r2SCAN+rVV10 predicts that a cubic Cu(110)/cubic PtAs2(110) junction, coincidence cell 2 has a d_min (film–substrate) of 2.29 angstrom and an interface dipole potential step ΔV of -0.361 eV.

r2SCAN+rVV10 gives Im-3m Nb(110) on Pnma LaScO3(001), fit 2 a d_min (film–substrate) of 2.20 angstrom and an interface dipole potential step ΔV of 2.01 eV.

r2SCAN+rVV10 predicts that a cubic Au(111)/tetragonal Si3Ge(112) [diamond structure (110)] junction has a d_min (film–substrate) of 2.36 angstrom and an interface dipole potential step ΔV of 0.233 eV.

r2SCAN+rVV10 predicts that an orthorhombic NiGe(001)/orthorhombic CoAsS(010) junction has a d_min (film–substrate) of 2.18 angstrom and an interface dipole potential step ΔV of -0.502 eV.

r2SCAN+rVV10 gives a hexagonal BN(0001)/cubic BAs(111)B junction a d_min (film–substrate) of 3.52 angstrom.

r2SCAN+rVV10 predicts that a cubic SrF2(111)/SiO2(110) [I-42d] junction, coincidence cell 2 has a d_min (film–substrate) of 1.61 angstrom.

r2SCAN+rVV10 gives a cubic MgAg(111)/rhombohedral KSmS2(0001) junction a d_min (film–substrate) of 3.34 angstrom and an interface dipole potential step ΔV of 1.68 eV.

r2SCAN+rVV10 gives Pm-3m LaSn3(111) on R-3m Sr3V2O8(0001) a d_min (film–substrate) of 2.38 angstrom and an interface dipole potential step ΔV of 3.15 eV.

r2SCAN+rVV10 gives a tetragonal TiAl(001)/cubic GaN(100) junction a d_min (film–substrate) of 1.96 angstrom and an interface dipole potential step ΔV of -2.59 eV.

r2SCAN+rVV10 predicts that a cubic Ta(110)/cubic AlSb(110) junction has a d_min (film–substrate) of 2.67 angstrom and an interface dipole potential step ΔV of 0.577 eV.

r2SCAN+rVV10 predicts that Fm-3m Cu(111) on I4/mmm K2UO4(001) has a d_min (film–substrate) of 2.21 angstrom and an interface dipole potential step ΔV of 2.67 eV.

r2SCAN+rVV10 predicts that a TiSi2(010) [Cmcm]/tetragonal AgLaOS(001) junction has a d_min (film–substrate) of 2.48 angstrom and an interface dipole potential step ΔV of -0.162 eV.